Computed values

## Ge$_4$TeSe$_3$, ultrathin sheet
revPBE results
remark: doubtful: it includes the strain energy of another functional's geometry
ΔE$_{mix}$ vs. isostructural 2D GeTe and 2D GeSe: 4.165 meV per atom

## Ge2TeSe, sheet
revPBE results
remark: doubtful: it includes the strain energy of another functional's geometry
ΔE$_{mix}$ vs. isostructural 2D GeTe and 2D GeSe: 5.688 meV per atom